Simulation summary

With r2SCAN+rVV10, we obtain for the (111) surface plane of In4Ga3P3Se6 (F222, orthorhombic) a surface formation energy of 0.67 J m-2.